Simulation summary

Formula, System, Theory, Remark, Lower limit of lg(r_TiN(100)/r_Si₃N₄) at 150 °C, Lower limit of lg(r_TiN(100)/r_Si₃N₄) at 250 °C, Lower limit of lg(r_TiN(100)/r_Si₃N₄) at 350 °C, Upper limit of lg(R_TiN(100)/R_Si₃N₄) at T = 150 °C, Upper limit of lg(R_TiN(100)/R_Si₃N₄) at T = 250 °C, Upper limit of lg(R_TiN(100)/R_Si₃N₄) at T = 350 °C
pristine TiN(100) compared to amorphous Si₃N₄ bearing NH₂ (4.3 nm⁻²) and NH (4.3 nm⁻²), "initial uptake of RuO4 after the inhibitor N,N-dimethylaniline (100 Pa; a layer with a one-molecule gap in each cell wherever it stays), precursor at 10 Pa", transition-state theory on r2SCAN+rVV10 (no better than guessing on published processes), "this method missed its lab check on sticking probabilities; first steps on ideal surfaces, not a film's selectivity; one patch of a glass that a learned potential made; the limits are for a further step that takes 1 s or no time; the slab has a lower form; this approach missed its lab check on selectivity", 7.5, 6.9, 6.4, 10.4, 9.2, 8.4